Formula & System & Functional & Remark & Result \\
\hline
surface-hydroxylated alpha-Al$_2$O$_3$(0001) with bridged OH groups at an areal density of 15.3 nm⁻² & ordered monolayer of the silanetriol C6H8O3Si (O-H* + R-Si(OH)3 → O-Si(OH)2R* + H2O, R = phenyl), molecular coverage 3.41 nm⁻², 2 per periodic cell & optB88-vdW on rev-vdW-DF2 geometries & not checked against measurements; the silanes aren't cross-linked & monolayer formation energy per molecule from the uncoated substrate and the vapor (negative values favorable) -0.71 eV \\
unmodified molybdenum (110) & ordered monolayer of the thiol C11H22S (R-SH → RS* + ½ H2, R = undec-10-enyl), molecular coverage 4.77 nm⁻², 1 per periodic cell & optB88-vdW on rev-vdW-DF2 geometries & not checked against measurements & monolayer formation energy per molecule from the uncoated substrate and the vapor (negative values favorable) -3.59 eV \\
unmodified copper (100) & ordered monolayer of the thiol C10H5F17S (R-SH → RS* + ½ H2, R = 1H,1H,2H,2H-perfluorodecyl), molecular coverage 2.63 nm⁻², 1 per periodic cell & BEEF-vdW on rev-vdW-DF2 geometries & not checked against measurements; without the metal adatoms that real thiolates bind & monolayer formation energy per molecule from the uncoated substrate and the vapor (negative values favorable) -1.86 eV \\
bare Co(0001) & ordered monolayer of the phosphonic acid C12H27O3P (R-PO(OH)2 → RPO3H* + ½ H2, R = dodecyl), 4.76 molecules per nm², 1 per cell & r2SCAN+rVV10 on rev-vdW-DF2 geometries & not checked against measurements & monolayer formation energy per molecule from the uncoated substrate and the vapor (negative values favorable) -2.71 eV; φ (uncoated substrate) 5.12 eV \\
bare Au(111) & ordered monolayer of the thiol C18H38S (R-SH → RS* + ½ H2, R = octadecyl), 3.92 molecules per nm², 2 per cell & BEEF-vdW on rev-vdW-DF2 geometries & not checked against measurements; without the metal adatoms that real thiolates bind; without the herringbone reconstruction & monolayer formation energy per molecule from the uncoated substrate and the vapor (negative values favorable) -1.15 eV \\
bare monoclinic HfO2(-111) & ordered monolayer of the carboxylic acid C13H10O2 (R-COOH → RCOO* + H*, R = biphenyl-4-yl, H* on a surface anion), 4.58 molecules per nm², 2 per cell & optB88-vdW on rev-vdW-DF2 geometries & not checked against measurements & monolayer formation energy per molecule from the uncoated substrate and the vapor (negative values favorable) -3.10 eV \\
bare monoclinic WO3(001) & ordered monolayer of the sulfonic acid C8H18O3S (R-SO3H → RSO3* + H*, R = octyl, H* on a surface anion), 3.69 molecules per nm², 2 per cell & rev-vdW-DF2 & not checked against measurements & monolayer formation energy per molecule from the uncoated substrate and the vapor (negative values favorable) -1.85 eV; reaction energy per unit area relative to the uncoated surface and gas-phase molecules (negative = favorable) -6.8 eV/nm² \\
unmodified iridium (111) & ordered monolayer of the thiol C12H26S (R-SH → RS* + ½ H2, R = dodecyl), molecular coverage 5.24 nm⁻², 1 per periodic cell & r2SCAN+rVV10 on rev-vdW-DF2 geometries & not checked against measurements; a thicker slab probably binds a little more strongly & monolayer formation energy per molecule from the uncoated substrate and the vapor (negative values favorable) -2.63 eV \\
unmodified ruthenium (0001) & ordered monolayer of the thiol C7H8S (R-SH → RS* + ½ H2, R = benzyl), molecular coverage 3.17 nm⁻², 1 per periodic cell & rev-vdW-DF2 & not checked against measurements & monolayer formation energy per molecule from the uncoated substrate and the vapor (negative values favorable) -2.64 eV; reaction energy per unit area relative to the uncoated surface and gas-phase molecules (negative = favorable) -8.4 eV/nm²; φ (uncoated substrate) 5.35 eV \\
SiO$_2$(101) (α-cristobalite, 4.9 single Si-OH/nm²) & ordered monolayer of the silanetriol C2H8O3Si (O-H* + R-Si(OH)3 → O-Si(OH)2R* + H2O, R = ethyl), molecular coverage 2.45 nm⁻², 1 per periodic cell & BEEF-vdW on rev-vdW-DF2 geometries & not checked against measurements; the silanes aren't cross-linked & monolayer formation energy per molecule from the uncoated substrate and the vapor (negative values favorable) -0.74 eV \\
bare monoclinic ZrO2(-111) & ordered monolayer of the thiol C8H18S (R-SH → RS* + H*, R = octyl, H* on a surface anion), 2.25 molecules per nm², 1 per cell & optB88-vdW on rev-vdW-DF2 geometries & not checked against measurements & monolayer formation energy per molecule from the uncoated substrate and the vapor (negative values favorable) -2.36 eV \\
unmodified tantalum (110) & ordered monolayer of the thiol C6H6S (R-SH → RS* + ½ H2, R = phenyl), molecular coverage 4.35 nm⁻², 2 per periodic cell & optB88-vdW on rev-vdW-DF2 geometries & not checked against measurements & monolayer formation energy per molecule from the uncoated substrate and the vapor (negative values favorable) -3.11 eV \\
unmodified tungsten (110) & ordered monolayer of the amine C4H11N (R-NH2 → RNH2*, R = butyl), molecular coverage 4.72 nm⁻², 1 per periodic cell & r2SCAN+rVV10 on rev-vdW-DF2 geometries & not checked against measurements & monolayer formation energy per molecule from the uncoated substrate and the vapor (negative values favorable) -1.41 eV; φ (uncoated substrate) 5.02 eV \\
Si(111), with one H on each top Si atom & ordered monolayer of the alkene C4H8 (Si-H* + R-CH=CH2 → Si-CH2CH2R*, R = ethyl), 5.21 molecules per nm², 2 per cell & rev-vdW-DF2 & not checked against measurements & monolayer formation energy per molecule from the uncoated substrate and the vapor (negative values favorable) -1.29 eV; reaction energy per unit area relative to the uncoated surface and gas-phase molecules (negative = favorable) -6.7 eV/nm² \\
bare anatase TiO$_2$(101) slab & ordered monolayer of the amine C6H7N (R-NH2 → RNH2*, R = phenyl), molecular coverage 3.45 nm⁻², 2 per periodic cell & r2SCAN+rVV10 on rev-vdW-DF2 geometries & not checked against measurements & monolayer formation energy per molecule from the uncoated substrate and the vapor (negative values favorable) -1.48 eV \\
bare Ag(111) & ordered monolayer of the thiol C6H5F9S (R-SH → RS* + ½ H2, R = 1H,1H,2H,2H-perfluorohexyl), 3.47 molecules per nm², 1 per cell & optB88-vdW on rev-vdW-DF2 geometries & not checked against measurements; without the metal adatoms that real thiolates bind & monolayer formation energy per molecule from the uncoated substrate and the vapor (negative values favorable) -1.42 eV \\
unfunctionalized Cu$_2$O(111) & ordered monolayer of the phosphonic acid C4H11O3P (R-PO(OH)2 → RPO3H* + H*, R = butyl, H* on a surface anion), molecular coverage 4.84 nm⁻², 3 per periodic cell & r2SCAN+rVV10 on rev-vdW-DF2 geometries & not checked against measurements; a non-stoichiometric surface may be more stable; not every molecule is bonded to the surface; protons moved, so the layer isn't quite the equation's product; includes a rearrangement of the surface & monolayer formation energy per molecule from the uncoated substrate and the vapor (negative values favorable) -2.38 eV \\